Calculated properties

When GaAl2P3 (space group Cc) is calculated with DFT-PBEsol, the volume is 20.4 Å³ per atom.
When TaNi3 (space group Pmmn, No. 59) (ε_biax = -1% in the (001) plane) is calculated with PET-OMAD-S (machine-learned potential), the energy relative to the unstrained cell is 2.914 meV/atom and the mean in-plane stress, positive in tension is -3.996 GPa.
We ran PET-MAD-S 1.6 (machine-learned potential) on TlSbF6 (space group R-3m, No. 166) (initial space group C2/m) and found that its shear modulus (Hill average) is 9.06 GPa, its Young's modulus (Hill average) is 23.57 GPa, its elastic constant C11 is 40.52 GPa, its elastic constant C12 is 16.77 GPa, its elastic constant C13 is 7.57 GPa and its elastic constant C33 is 35.29 GPa.
We ran DFT (r2SCAN) on an atomically thin sheet of ordered InSe0.5S0.5 and found that its hole mass (harmonic mean over directions) is 3.823 m_e.
We ran SevenNet-0 (machine-learned potential) on Ti5Ni3 (space group P4/mmm, No. 123) ((001) biaxial strain, ε_∥ = +2.4%, ε_⊥ = 0) and found that its energy relative to the unstrained cell is 14.40 meV/atom and its mean in-plane stress, positive in tension is 6.284 GPa.
When Y8Te3 (space group R-3m, No. 166) is calculated with LDA (VWN), the density of states within about 0.4 eV of the Fermi level is 1.206 states/eV per atom.
We ran r2SCAN-L on TaRhCoPt (space group Pmmm, No. 47) (+0.5% uniaxial strain parallel to [001]) and found that its calculated band gap is 0.00 eV.
We ran hybrid DFT (HSE06) on Co2ZrSi2 (space group I4/mmm, No. 139) (ε_biax = -1.5% in the (100) plane) and found that its calculated band gap is 0.00 eV.
When PAt3 (space group R-3) (on the lattice of AsAt3) is calculated with rev-vdW-DF2, the bulk modulus is 7 GPa.
We ran rSCAN on Zr2GeSb3 (space group P-4m2, No. 115) and found that its density of states within about 0.2 eV of the Fermi level is 0.329 states/eV per atom.
We ran DFT (r2SCAN) on CuSn4 (space group P3121, No. 152) and found that its bulk modulus is 51 GPa.
When epsilon-Ti2N (space group P42/mnm, No. 136) (ε_biax = -1.2% in the (100) plane) is calculated with DFT (r2SCAN), the calculated band gap is 0.00 eV.
We ran DFT (r2SCAN) on TiSi3O8 (space group P2/m, No. 10) (ε_biax = +0.5% in the (001) plane) and found that its calculated band gap is 1.59 eV.
We ran MACE-MPA-0 (machine-learned potential) on CdHgS2 (space group Cm) and found that its energy relative to the Pna21 order is -1.934 meV/atom.
When Sr3Sb2O8 (space group R-3m, No. 166) (ε_biax = -1% in the (0001) plane) is calculated with DFT (r2SCAN), the volume is 15.6 Å³ per atom.
We ran rVV10 on C10CdMn2O10 (space group P-1) and found that its bulk modulus is 13 GPa.
When B19 MoRh (space group Pmma) (-2.4% uniaxial strain along [100]) is calculated with PET-MAD-S 1.6 (machine-learned potential), the energy relative to the unstrained cell is 10.17 meV/atom and the uniaxial stress, positive in tension is -9.377 GPa.
We ran DFT-PBEsol on Ni9ZnSn2 (space group P4/mmm) (on the lattice of Ni9ZnGa2) and found that its density of states within about 0.4 eV of the Fermi level is 0.949 states/eV per atom, its spin polarisation near the Fermi level is -16.44 % and its largest spin moment on one atom is 0.363 μB.
We ran PET-OMat-S (machine-learned potential) on Nb7W (space group I4/mmm, No. 139) and found that its elastic constant C44 is 1.48 GPa, its Poisson's ratio (Hill average) is 0.473, its longitudinal speed of sound in a polycrystal is 4.510 km/s, its transverse speed of sound in a polycrystal is 1.017 km/s and its elastic Debye temperature is 132.1 K.
We ran DFT (r2SCAN) on Ti2CrRuN4 (space group P-6m2, No. 187) and found that its density is 6.785 g/cm³, its mean distance to the nearest neighbour is 2.055 Å, its lattice constant a is 2.835 Å, its lattice constant c is 10.72 Å and its mean distance from the Cr site to its 6 nearest neighbours is 2.042 Å.
We ran DFT (r2SCAN) on Sr3SiO (space group Pnma) (+1.2% biaxial strain in the (001) plane) and found that its mean electron effective mass is 0.20 electron masses.
We ran DFT (LDA) on Pb2RuTaO6 (space group P4/mmm, No. 123) (at 10 gigapascals) (remark: doubtful: the smearing may have much effect on the result) and found that its net magnetic moment is 0.00 μB per atom.
We ran GFN1-xTB (tight binding) on Ga4Al3NAs6 (space group R3m) and found that its volume is 21.4 Å³ per atom.
We ran vdW-DF2 on La4BiSe2S (space group Fmmm, No. 69) and found that its density of states within about 0.4 eV of the Fermi level is 0.656 states/eV per atom.
We ran HSE06+D3(BJ) on 1T-Nb2CS2 (space group P-3m1, No. 164) and found that its calculated band gap is 0.00 eV. In experiments on Nb2CS2 (MXene), the band gap is 0 eV (a metal, no gap).
We ran DFT (r2SCAN) on Ga5Al2As4P3 (space group R3m, No. 160) and found that its volume is 21.7 Å³ per atom.
We ran MACE-MPA-0 (machine-learned potential) on Hf4ZnC3 (space group P63/mmc, No. 194) and found that its lowest optical phonon at the zone centre (negative if imaginary) is 29.83 cm⁻¹.
We ran PET-OMAD-S (machine-learned potential) on AuSbSe (space group C2/m, No. 12) and found that its lowest optical phonon at the zone centre (negative if imaginary) is 48.85 cm⁻¹.
We ran DFT (r2SCAN) on ordered Mg0.2Hg0.8Se0.2Te0.8 (space group Imm2, No. 44) (keeping the CdHg4SeTe4 lattice) and found that its mean distance to the nearest neighbour is 2.797 Å and its mean distance from the Mg site to its 4 nearest neighbours is 2.800 Å.
When C2H12Ga2N2 (space group P21/c, No. 14) (+1.5% shear, axes [001] and [010]) is calculated with rMS-RPBEl (remark: doubtful), the hole mass (harmonic mean over directions) is 4.331 m_e.
When MgLaNi2Sn2 (space group P-3m1) is calculated with vdW-DF-cx (remark: doubtful: it includes the strain energy of another functional's geometry), the formation energy is -0.45 eV per atom.
When Rb2TeO2F4 (space group I4/m, No. 87) (-0.75% uniaxial strain parallel to [100]) is calculated with hybrid DFT (HSE06), the reflectance at 589 nm is 3.514 %, the refractive index at 589 nm is 1.461, the extinction coefficient at 589 nm is 0.000, the refractive index at 193 nm is 1.648 and the extinction coefficient at 193 nm is 0.091.